Simulation summary

* LiRaH3 (Pm-3m): HSE06 calculated energy band gap 3.38 eV
* NiLi₂Ge (F4̄3m): r2SCAN volume per atom 12.1 Å³/atom
* Rh₂CaB₂ (Fddd): r2SCAN, for the best-conducting or the mean polarisation lowest plasmon resonance energy (max-conductivity or avg. polarization) 13.11 eV
* CoNi₄O₅ (I4/m): r2SCAN+U magnetic moment 0.00 μB/atom